DFT results

Task: estimate the HSE result for Ta on W's site next to a vacancy of W in 2H-WSe2 in P63/mmc (remark: Ta_W–v_W(-3) may not be converged).
Answer: transition level above valence band (-2/-3) 1.28 eV and transition level below conduction band (-2/-3) 0.17 eV